First-principles data

Calculations on Cd1 Hg4 O5 in Ama2 with r2SCAN+rVV10 yield a shear modulus G of 15 GPa and an E-modulus of 41 GPa.